Computed values

When the reaction O-H* + CrCp2 → O-Cr(C5H5)* + CpH (first ligand exchange) on α-cristobalite SiO2(101) surface with a single-silanol density of 4.9 nm⁻² (1.63 nm² cell) is calculated with HSE06-D3(BJ)//r2SCAN+rVV10 (remark: r2SCAN+rVV10 missed its lab check on barriers; a spin crossing wasn't calculated; the path ends above the lowest product, and the step's own rise may be far lower), the max(E_j − E_i) over all states i and later states j of the reaction path, including the desorbed state is 1.23 eV.

When an O atom (bonded to 1 In and 3 Ga at 1.92 to 2.43 Å) in amorphous mixed oxide of indium, gallium and zinc in the atomic proportions 2:3:1 (defect-free, quenched sample 6) is calculated with HSE06 on r2SCAN geometries (remark: such values missed their lab check; a learned potential made the glass), the ¹⁷O quadrupolar coupling constant C_Q is 2.68 MHz.

We ran GGA-PBEsol on a triangular Cu island of 15 atoms on the (111) surface of Cu (copper) (space group Fm-3m) (unreconstructed, one layer high on the crystal's own sites, 6×6 cell, bounded by A steps (square microfacets)) and found that its E_unrelaxed − E_relaxed is 0.36 eV, its average bond length in the island is 2.468 Å and its average height above the clean terrace is 1.97 Å.

We ran RPBE//r2SCAN+rVV10 on the reaction Zn(hfac)* + F* + Hhfac(g) → Zn(hfac)2* + HF(g) at a top Zn atom (originally bonded to 5 F) on ZnF2(101) (1.32 nm² cell) (remark: not checked against measurements; a state may be metastable) and found that its reaction energy of ligand uptake is 1.25 eV.

We ran harmonic transition-state theory on RPBE//rev-vdW-DF2 on the reaction Al(N(CH3)2)3* → Al(N(CH3)2)2* + N(CH3)2* on Al/Ni-terminated NiAl(110) precovered with 1.2 iPr-amd per nm² (1.64 nm² cell, iPr-amd: N,N'-diisopropylacetamidinate) (remark: may be too fast, as any rise to the separated fragments isn't counted; the reactant is unbound in this method, so this means little) and found that its base-10 logarithm of the forward reaction rate constant in s⁻¹ at 200 °C is 4.9, its base-10 logarithm of the forward reaction rate constant in s⁻¹ at 300 °C is 6.4 and its base-10 logarithm of the forward reaction rate constant in s⁻¹ at 400 °C is 7.4.

We ran r2SCAN+rVV10 on SiHMe3 adsorbed on bare hexagonal La2O3(0001) (coverage 0.83 per nm², intact) (remark: not checked against measurements; at best metastable, as a reacted form is lower in r2SCAN+rVV10) and found that its binding energy to the surface (negative if bound) is -0.51 eV.

When Sn at the Hf position neighboring F at the O position in monoclinic hafnium oxide (charge 0, spin 1/2, on the O site with 3 Hf at a mean 2.08 Å, about C1 symmetry, nucleus: O with 3 Hf at 2.13 to 2.21 Å and 1 Sn at 2.21 Å, 2.21 Å from the atom with the most spin) is calculated with PBEsol on HSE06 geometries (remark: this charge is never the stable one), the Fermi contact hyperfine coupling a_iso of ¹⁷O is -80.7 MHz, the ¹⁷O anisotropic hfi parameter (A∥ − a)/2 is -12.1 MHz, the ¹⁷O quadrupolar coupling constant C_Q is -1.33 MHz and the spin density integrated over the atom's Voronoi cell is 0.090 electrons.

We ran GGA-PBEsol on an individual silver atom adsorbed on the (110) surface of molybdenum under an equibiaxial compressive strain of 1.5% (remark: not checked against measurements) and found that its activation energy for adatom hopping along the easiest direction is 0.185 eV.

When one N2 molecule in glassy GeS2 is calculated with r2SCAN on r2SCAN+rVV10 geometries (remark: not checked against measurements; a learned potential made the glass), the solution energy at the most stable site (relative to the free gas, negative if bound, median of 5 cells) is 0.01 eV.

We ran rev-vdW-DF2//r2SCAN+rVV10 on the etch step CH3F(g) → CH3 (on 3 Ni) + F (on 3 Ni) (CH3F breaking its C-F bond) on Ni (111) surface, no adsorbates (0.83 nm² cell) (remark: not checked against measurements) and found that its adsorption energy before reaction (negative if bound) is -0.18 eV and its energy change from the separated reactants to the product is -0.98 eV.

We ran LAK on r2SCAN+rVV10 geometries on HfS2 (P-3m1) with P on 1.04% of the S sites (3.1×10²⁰ cm⁻³) (bulk layered crystal, periodic array of neutral dopants, at the undoped r2SCAN+rVV10 lattice, no spin-orbit coupling) (remark: not checked against measurements) and found that its percentage contribution of phosphorus to the conduction band minimum (CBM) is 0.1 % and its difference in conduction band edge energy between spin channels (minority minus majority) is 0.005 eV.

We ran RPBE//rev-vdW-DF2 on NH* + O* → OH* + N* on the mixed silicon–titanium-terminated (0001) surface of Ti5Si3 (remark: not checked against measurements; the program warned about an electronic state; an adsorbed atom has sunk below the surface) and found that its surface reaction energy ΔE, each adsorbate in its own cell is -0.41 eV.

When Re on In's site in InAl7N8 (space group Cm) (an ordered alloy, with chemical potentials relative to the elements of -0.07 eV for Re and 0 eV for In) is calculated with r2SCAN with HSE06 band edges (remark: not checked against measurements), the defect formation energy at the valence band maximum (q = +2) is -2.25 eV, the defect formation energy at the valence band maximum (q = +1) is 0.24 eV, the defect formation energy at the valence band maximum (q = 0) is 3.53 eV, the defect formation energy at the valence band maximum (q = -1) is 7.65 eV, the defect formation energy at the valence band maximum (q = -2) is 12.25 eV and the ΔH_f (E_F = E_VBM + E_g/2) is 2.28 eV.

When an O atom (in C6O5W; bonded to C, and to Ga of the surface; O-C 1.27 Å, O-surface Ga 2.03 Å) of reacted W(CO)6 (split into C6O5W (on Ga and N) and O (on Ga)) on clean GaN(10-10) (coverage 1.01 per nm²) is calculated with PBEsol ΔSCF on r2SCAN+rVV10 geometries (remark: its lab check passed, but had no case like this; other products may be lower), the O 1s binding energy (referenced to the vacuum level of the adsorbate-free surface, calibrated to one measured line) is 536.80 eV.

When Si2H6 adsorbed on a (211) rhodium surface already carrying 1.7 acetylacetonate groups per square nanometer (1.78 nm² cell, acac: acetylacetonate) is calculated with rev-vdW-DF2 (remark: this method missed its lab check on clean surfaces; it may split as it lands), the ΔE_ads (negative for stable adsorption) is -0.35 eV.

We ran HSE on Si on the C site neighboring Mg at the Si position in 4H-silicon carbide (4H polytype, charge +3, spin 1/2, on the quasi-cubic site of C and the quasi-cubic site of Si, about Cs symmetry, nucleus: Si with 4 C at 1.86 to 1.89 Å, 2.86 Å from the atom with the most spin, mean of 3 alike) and found that its spin density integrated over the atom's Voronoi cell is 0.016 electrons, its local s-channel spin population (PAW-sphere projection) is 0.002 electrons, its N_p↑ − N_p↓ in the atom's PAW sphere is 0.004 electrons and its d-orbital spin population in the atom's PAW sphere is 0.004 electrons.

When the band of the Hf-N stretch of NH2 bonded to Hf (one mode per cell) at the reacting site before the step N-Hf(NH2)(NEtMe)2* + NH3 → N-Hf(NH2)2(NEtMe)* + HNEtMe (earlier: Hf(NEtMe)4 binds at N-H and loses NEtMe as HNEtMe, then NH3 replaces the grafted group's NEtMe with NH2, releasing HNEtMe) on (0001) face of beta-Si3N4 carrying 6.0 NH2 sites and 6.0 NH sites per nm² (1.5 nm² cell) is calculated with GGA-PBEsol, the mean length of the bonds involved in the stretch is 2.103 Å.

We ran harmonic transition-state theory on optB88-vdW//rev-vdW-DF2 on the elementary step *CH3CH2OH → *CH2CH2OH + *H on Ru(0001) in the presence of 1.9 adsorbed MeCp per nm² (1.59 nm² cell) (remark: the same calculation in rev-vdW-DF2 missed its lab check on clean surfaces' barriers; any barrier to entering the layer is left out) and found that its decadic logarithm of the reactive sticking coefficient at 300 °C in the absence of blocking by the layer is -5.6.

When Ag-site Sc impurity at the edge dislocation (b = 1/2⟨110⟩) in Ag (silver) (space group Fm-3m) (Burgers vector 1/2⟨110⟩, line along ⟨112⟩, glide plane (111), one defect per 9.9 Å of line) is calculated with r2SCAN on PBEsol geometries (remark: this method missed its lab check), the segregation energy to the dislocation, sign chosen so that positive means attraction is 0.11 eV.

We ran r²SCAN on Cl substituting for Co at the Σ11 (113)[1-10] symmetric tilt grain boundary in fluorite CoSi2 (1.07 solute atoms per nm²) (remark: not checked against measurements) and found that its E_seg (best site, relative to the matching site in bulk CoSi2, negative if bound) is -0.76 eV.

We ran r2SCAN on r2SCAN+rVV10 geometries on the reaction Si-O + CH3OH → Si-OCH3 + H-O of one molecule with one Si-O bond in SiCO glass without hydrogen (carbon content 9 at.%, represented by Si42C10O64) (at one 1.68 Å bond picked for a low product, with the attacked Si bonded to 3 O and 1 C, and the leaving O to 2 Si at an angle of 125° to the bond) (remark: not checked against measurements; the glass is a bond-switching model) and found that its ΔE(free molecule + empty glass → pre-reaction complex) is -0.26 eV.

When V on Zn's site in ZnInGaO4 (space group R3m) (ordered model, charge +3, no free-carrier scattering, 1e20 defects/cm³) is calculated with PBEsol (partly with r2SCAN force constants) + T-matrix and Boltzmann transport (remark: the same calculation in r2SCAN missed its lab check on dopants that give free carriers; the real, disordered material conducts heat much less well), the ⟨τ_ph-def⁻¹⟩ at 1.5 THz (mass difference only) is 0.029 ns⁻¹.

When a Si vacancy with added H near the interface of Si2N2O on Si(001) (3.5 Å into the Si from interface 1) is calculated with r²SCAN (remark: one site in one model; a broken-symmetry spin state; not checked against measurements), the energy of the passivation reaction with respect to free H2 molecules, for a Fermi level at the center of the Si bandgap (negative values exothermic) is -0.94 eV.

When a freestanding (111)-oriented monoclinic HfO2 (P21/c) thin film with a thickness of 6 cation layers (bare, doped with 1 La for Hf and 1 interstitial H per 49 Å² cell, dopants in the outermost cation layer) is calculated with LDA on r2SCAN+rVV10 geometries (remark: not checked against measurements), the dissolution energy of hexagonal La2O3 together with H2O (displaced host cations form monoclinic HfO2) is -2.058 eV per La and the dopant-induced shift in the vacuum-level step ΔE_vac (dopant side minus far side) is -0.99 eV.